Calculated properties

Calculations on CrGe (space group P213) with PBEsol+DMFT yield a largest long-lived d-shell local moment in the paramagnetic state of 1.291 μB, a maximum instantaneous local moment of a d shell of 2.400 μB and a quasiparticle mass renormalisation of 2.586.

With PET-OMat-S (machine-learned potential), we obtain for CaAl2S4 (space group #97) a formation energy from the elements of -1.39 eV atom⁻¹.

With r2SCAN, we obtain for TiNb2V2N5 (space group #156) a density of states N(E) averaged over approximately E_F ± 0.2 eV of 0.301 states/eV per atom.

Calculations on I (space group #13) (+2% biaxial strain in the (001) plane) with rVV10 yield a lowest zone-center optical phonon frequency (negative if imaginary) of 32.39 cm-1.

Calculations on In4P3As (space group #156) with SevenNet-l3i5+D3(BJ) (machine-learned potential) yield a mean atomic volume of 26.3 Å3/atom.

Calculations on Cs2SrCdCl6 (space group #225) with HSE06 yield a Hill-averaged Poisson ratio of 0.310, a v_L (polycrystal) of 3.502 km s⁻¹, an isotropic aggregate V_S of 1.837 km s⁻¹ and a Debye characteristic temperature from elastic data of 190.8 K.

With PBEsol, we obtain for MgCdTe2 (space group #115) a mean atomic volume of 33.8 Å3/atom.

With HSE06, we obtain for Sc3Ru2Tl (space group P4/mmm) (on the lattice of Sc3Ru2Al) a lowest zone-center optical phonon frequency (negative if imaginary) of 80.90 cm-1.

Calculations on MoPt4 (space group #87) (+0.5% biaxial strain in the (001) plane) with PET-OMat-S (machine-learned potential) (remark: without LO-TO splitting) yield a maximum zone-center phonon frequency (no LO-TO splitting) of 164 cm-1.

Calculations on Bi3GaSe6 (space group #160) with HSE06+D3(BJ) yield a formation energy from the elements of -0.42 eV atom⁻¹.

With PBEsol+DMFT, we obtain for VMo2 (space group #164) a largest long-lived d-shell local moment in the paramagnetic state of 0.110 μB, a maximum instantaneous local moment of a d shell of 1.850 μB and a quasiparticle mass renormalisation of 1.159.

Calculations on CsMg4P2As (space group #123) with PBEsol yield a mean atomic volume of 25.3 Å3/atom.